- α-cristobalite SiO2(101) with 4.9 Si-H per nm², O atom (in OH; bonded to H, and to Si of the surface) of reacted atomic O (turned into OH (with H from the slab, on Si)), adsorbate coverage of 0.61 per nm²: r2SCAN+rVV10 (remark: other products may be lower) bond distance R(O–H) 0.96 angstrom, adsorbate–surface O–Si bond length 1.62 angstrom, height above the topmost non-hydrogen atom of the adsorbate-free surface 1.0 angstrom
- hydroxyl-covered monoclinic HfO₂(1̄11) with OH densities of 2.3 nm⁻² (terminal) and 2.3 nm⁻² (bridging), O atom (in Br2HHfO; bonded to H and Hf) of the adsorbed product of the step O-HfBr3* + H2O → O-HfBr2(OH)* + HBr (earlier: HfBr4 binds at O-H and loses Br as HBr), adsorbate coverage of 0.76 per nm²: r2SCAN+rVV10 (remark: the product may have lower forms) bond distance R(O–H) 0.95 angstrom, bond distance R(O–Hf) 1.91 angstrom, height above the topmost non-hydrogen atom of the adsorbate-free surface 2.4 angstrom
- amorphous InGaZnO4 with 6.9 OH per nm², surface O atom (bonded to H, Zn and Ga; donating an H bond to Br; 0.5 Å below the adsorbate-free surface's top heavy atom) beside reacted HBr (split into Br (on Ga) and H (on O)), coverage 0.86 per nm²: r2SCAN+rVV10 (remark: one small patch, and a learned potential made the glass; the surface is metastable, as it has a lower form; other products may be lower) bond distance R(O–H) 0.97 angstrom, bond distance R(O–Zn) 1.91 angstrom, bond distance R(O–Ga) 1.94 angstrom, hydrogen-bond distance from the donated H to the Br acceptor 2.47 angstrom
- amorphous Al2O3 with 7.2 OH per nm², surface O atom (bonded to H, and to S of the adsorbate; accepting an H bond from O, donating an H bond to O; 0.1 Å below the adsorbate-free surface's top heavy atom) beside reacted atomic S (turned into HOS (with OH from the slab, on Al)), coverage 0.90 per nm²: r2SCAN+rVV10 (remark: one small patch, and a learned potential made the glass; the surface is metastable, as it has a lower form; other products may be lower) bond distance R(O–H) 0.98 angstrom, interatomic distance of the O-S bond (substrate to adsorbate) 1.71 angstrom, acceptor···H separation in the H bond accepted from O–H 1.91 angstrom, hydrogen-bond distance from the donated H to the O acceptor 1.94 angstrom
- hydroxylated monoclinic ZrO₂ (1̄11) facet with 4.5 μ-OH groups per nm², surface O atom (bonded to H and Zr; accepting an H bond from O; 0.4 Å above the adsorbate-free surface's top heavy atom) beside intact adsorbed SiMe3(NMe2), adsorbate coverage of 0.75 per nm²: r2SCAN+rVV10 (remark: a bond of the surface opens) bond distance R(O–H) 0.96 angstrom, bond distance R(O–Zr) 2.04 angstrom, acceptor···H separation in the H bond accepted from O–H 2.20 angstrom